initially bare cubic TaN(100), then modified (added F: 1.3 per nm²), recoil ejection of F from the surface, 0.77 nm² slab at 0 K, outermost F launched along the outward normal, 1 bond to substrate Ta by r2SCAN → d(F–Ta) for the bond to the surface before the kick 1.94 Å, pre-recoil Bader charge Q$_{B}$ of the F that receives the kick -0.70 e, mean Bader charge on the bonded Ta neighbors before the kick 2.26 e